Compound	Space group	Theory	Result
ZrRh2Cu	I4/mmm	SevenNet-0 (machine-learned potential)	GH 17.72 GPa; E_VRH 51.64 GPa; second-order elastic constant C11 248.7 GPa; second-order elastic constant C12 153.0 GPa; second-order elastic constant C13 198.6 GPa; second-order elastic constant C33 203.6 GPa
HfTiSi	P4/nmm	PET-MAD-S 1.6 (machine-learned potential)	GH 57.05 GPa; E_VRH 147.8 GPa; second-order elastic constant C11 154.8 GPa; second-order elastic constant C12 116.1 GPa; second-order elastic constant C13 76.63 GPa; second-order elastic constant C33 239.2 GPa
MgCrMn2B4	Pmmm	SevenNet-l3i5 (machine-learned potential)	GH 105.8 GPa; E_VRH 269.2 GPa; Voigt-Reuss-Hill Poisson ratio ν_VRH 0.272; longitudinal wave speed cL in a polycrystal 7.969 km/s; transverse acoustic velocity vT in polycrystalline form 4.460 km/s; elastic-constant Debye temperature TD 711.9 K
Mg2HgZnS4	Cm	MACE-MPA-0 (machine-learned potential)	GH 20.56 GPa; E_VRH 55.16 GPa; Voigt-Reuss-Hill Poisson ratio ν_VRH 0.341; longitudinal wave speed cL in a polycrystal 4.651 km/s; transverse acoustic velocity vT in polycrystalline form 2.284 km/s; elastic-constant Debye temperature TD 267.3 K
IBrCl2	P-1	PET-MAD-S 1.6+D3(BJ) (machine-learned potential)	GH 4.60 GPa; E_VRH 11.93 GPa; Voigt-Reuss-Hill Poisson ratio ν_VRH 0.296
CdH2F4	Fddd	PBEsol	GH 21.96 GPa; E_VRH 59.69 GPa; Voigt-Reuss-Hill Poisson ratio ν_VRH 0.359; longitudinal wave speed cL in a polycrystal 4.783 km/s; transverse acoustic velocity vT in polycrystalline form 2.241 km/s
Ga3AlBAs5	R3m	PBEsol	GH 45.30 GPa; E_VRH 113.5 GPa; second-order elastic constant C11 136.2 GPa; second-order elastic constant C12 46.86 GPa; second-order elastic constant C13 38.62 GPa; second-order elastic constant C33 170.9 GPa
GaVS4	Pnc2	PET-OMAD-S (machine-learned potential)	GH 36.82 GPa; E_VRH 94.99 GPa; Voigt-Reuss-Hill Poisson ratio ν_VRH 0.290; longitudinal wave speed cL in a polycrystal 5.560 km/s; transverse acoustic velocity vT in polycrystalline form 3.023 km/s; elastic-constant Debye temperature TD 389.7 K
Pd6CuAu	P2/m	EAM (force field)	GH 45.39 GPa; E_VRH 125.7 GPa; Voigt-Reuss-Hill Poisson ratio ν_VRH 0.385; longitudinal wave speed cL in a polycrystal 4.376 km/s; transverse acoustic velocity vT in polycrystalline form 1.893 km/s; elastic-constant Debye temperature TD 259.7 K
La2Ni4P3	I-4m2	MACE-MPA-0 (machine-learned potential)	GH 50.81 GPa; E_VRH 133.8 GPa; second-order elastic constant C11 197.1 GPa; second-order elastic constant C12 83.93 GPa; second-order elastic constant C13 82.14 GPa; second-order elastic constant C33 202.6 GPa
Zr2TiNi2Si3	Cmc21	MACE-MPA-0 (machine-learned potential)	GH 82.58 GPa; E_VRH 209.8 GPa; Voigt-Reuss-Hill Poisson ratio ν_VRH 0.270; longitudinal wave speed cL in a polycrystal 6.631 km/s; transverse acoustic velocity vT in polycrystalline form 3.722 km/s; elastic-constant Debye temperature TD 499.6 K
tetradymite-type Sb2SeTe2	R-3m	LDA	GH 25.81 GPa; E_VRH 64.14 GPa; second-order elastic constant C11 91.26 GPa; second-order elastic constant C12 23.28 GPa; second-order elastic constant C13 27.46 GPa; second-order elastic constant C33 48.95 GPa